Computed values

chromium iodide CrI$_3$ (P$\bar{3}$1m), neutral V$_{I}$, 24-atom simulation cell by rVV10 -> calculated occupied-unoccupied gap 0.166 eV
LaAsS (Pnma), neutral As$_{S}$, 48-atom simulation cell by HSE06 (remark: doubtful: the k-points may have missed a band edge, or a crossing of bands) -> calculated occupied-unoccupied gap 0.025 eV
HgZn$_5$S$_3$Te$_3$ (P3m1), Al$_{Zn}$ (site 1 of 5), site fraction 1/15 by SOGGA11 -> calculated occupied-unoccupied gap 0.000 eV
magnesium nitride Mg$_3$N$_2$ (Ia$\bar{3}$), Cr$_{Mg}$, site fraction 1/24 by r2SCAN -> calculated occupied-unoccupied gap 0.655 eV
ordered In$_{0.5}$Al$_{0.5}$As$_{0.5}$Sb$_{0.5}$ (R3m), Zn$_{In}$ (next to 1 As and 3 Sb), site fraction 1/8 by LDA (remark: doubtful: the moment doesn't fit the electron count, so bands are partly filled on this k-mesh) -> calculated occupied-unoccupied gap 0.000 eV
ordered In$_{0.625}$Ga$_{0.375}$Te$_{0.25}$Se$_{0.75}$ (P3m1) by LDA -> calculated occupied-unoccupied gap 0.022 eV
Cs2CaCl2I2 (I4/mmm), Te substituting for Cl, 1 in 10 by DD-r²SCANH -> calculated occupied-unoccupied gap 3.200 eV, net magnetic moment of the simulation cell (spin only) 1 μB, maximum spin magnetic moment on a single atom 0.582 μB
TiSn2PtS8 (P-3m1), In substituting for Sn, 1 in 6 by LDA -> calculated occupied-unoccupied gap 0.000 eV
diamond-cubic Ge, Li$_{Ge}$, doped with 6.25% lithium by TASK -> calculated occupied-unoccupied gap 0.000 eV
stannite Cu$_2$CdGeSe$_4$, Sn$_{Se}$, site fraction 1/16 by MS-PBEl -> calculated occupied-unoccupied gap 0.000 eV
1T-TiS$_2$, W$_{Ti}$, site fraction 1/9 by HSE06 -> calculated occupied-unoccupied gap 0.000 eV
Sb$_3$AsSe$_6$ (P2$_1$/m) by LDA -> calculated occupied-unoccupied gap 0.000 eV
C15 Au$_2$Pb, Bi$_{Pb}$, doped with 25% bismuth by WC -> calculated occupied-unoccupied gap 0.000 eV
GaAlTeSe (P3m1), neutral Al vacancy (site 3 of 4), 48-atom cell by LDA -> calculated occupied-unoccupied gap 0.000 eV
NaFeGe$_2$O$_6$ (C2/c), neutral V$_{Fe}$, 40-atom simulation cell by HSE06 (remark: not the ground state) -> calculated occupied-unoccupied gap 0.092 eV, net magnetic moment of the simulation cell (spin only) 12 μB, maximum spin magnetic moment on a single atom 4.053 μB
strontium copper oxide SrCu$_2$O$_4$ (I4$_1$/a), Pt$_{Cu}$, site fraction 1/8 by DD-RSH-CAM -> calculated occupied-unoccupied gap 1.062 eV, net magnetic moment of the simulation cell (spin only) 1 μB, maximum spin magnetic moment on a single atom 0.582 μB